{"compound": "Ti3MoCo2Cu2", "space_group": "P4mm, No. 99", "method": "HSE", "atomic volume [Å³ per atom]": 13.4}
{"compound": "SrMn3O4", "space_group": "Cmmm", "method": "GGA-PBEsol", "longitudinal sound velocity vl (polycrystalline) [km/s]": 5.601, "polycrystalline transverse sound velocity [km/s]": 3.330, "Debye temperature from elastic wave velocities [K]": 468.6}
{"compound": "Pd2Co3In3", "space_group": "P-62m, No. 189", "system": "with the lattice vectors of Pd2Au3In3", "method": "rev-vdW-DF2", "degree of spin polarisation around EF [%]": -67.02, "largest atomic spin magnetic moment [μ_B]": 1.684}
{"compound": "zinc aluminate", "space_group": "Cmcm, No. 63", "method": "GGA-PBEsol", "E_form [eV/atom]": -2.57, "experiment": "ZnAl2O4 (gahnite, Fd-3m): formation enthalpy = -493.6 kcal/mol (298 K)"}
{"compound": "Ta2Hf5", "space_group": "C2/m, No. 12", "method": "r²SCAN", "D(E) averaged from about 0.2 eV below to about 0.2 eV above EF [states/eV per atom]": 1.088}
{"compound": "Al2Ga2N2PAs", "space_group": "Pm", "method": "HSE", "computed bandgap [eV]": 0.00}
{"compound": "V2MoPb", "space_group": "Ama2, No. 40", "method": "HSE", "remark": "doubtful: it includes the strain energy of another functional's geometry", "E_form [eV/atom]": 0.17}
{"compound": "Nb8Re", "space_group": "I4/mmm", "method": "GFN1-xTB (tight binding)", "bulk modulus [GPa]": 100}